First-principles data

Crystal  System  Theory  Remark  pre-kick mean O-H bond length in the group [angstrom]  O-H distance at its nearest contact with the surface (before the kick) [Å]  Total QTAIM charge of the group prior to recoil [e]  net atomic charge from Bader analysis of the O atom about to be kicked [e]
non-crystalline Al₂O₃ with OH, rearranged, then with added HF at an areal density of 5.4 nm⁻²  recoil ejection of H2O from the surface, non-covalently held H₂O, kicked as one body along the outward surface normal, O depth 0.96 Å from the topmost atom, 1.11 nm² cell, 0 K  r2SCAN  a learned potential made the glass  0.97  1.51  0.05  -1.36